Calculated properties

In2Sc3YP3N3 (C2/m)
functional: DFT-PBEsol
remark: doubtful: the cell and its end members may not have kept one structure
mixing enthalpy with respect to C2/m YSc3In2N6 and C2/m YSc3In2P6: 232.6 meV per atom